DFT results

r2SCAN on HSE06 geometries run on c-Si, germanium–zinc complex (Ge_Si–Zn_Si), charge 0, spin 1, about Cs symmetry, nucleus: Si with 4 Si at 2.36 to 2.37 Å, 7.73 Å from the atom with the most spin, mean of 2 alike (remark: the ground state is unsure; the isotropic part lacks core polarization) finished: isotropic part of the ²⁹Si hyperfine tensor = -7.37 MHz, ²⁹Si dipolar hyperfine coupling T (A∥ = a_iso + 2T) = -2.21 MHz
ωB97M-V//ωB97X-D3(BJ) run on gas-phase dissociation Zr(NHMe)(OMe)3 → Zr(NHMe)(OMe)2 + OCH3 (remark: not checked against measurements) finished: energy required to break the bond at T = 0 K = 4.81 eV